Simulation summary

Task: estimate the SevenNet-0 (machine-learned potential) result for neutral Ru on the Re site in ReRu in R3̄m, #166 (Re-rich limit, 32-atom supercell).
Answer: defect formation energy 0.19 eV